Calculated properties

crystal, space group, system, functional, volume [Å³/atom]
Re2AgGa, P4/mmm, at 8 GPa, r2SCAN, 14.5
ScAlN₂, "R3̄m, no. 166", -, vdW-DF-cx, 9.9
TaP (tantalum monophosphide), "P6̄m2, no. 187", under an applied pressure of 2.5 GPa, PBEsol, 15.4
In₂GaAlSe₆, "Cm, no. 8", -, MACE-MPA-0 (machine-learned potential), 25.4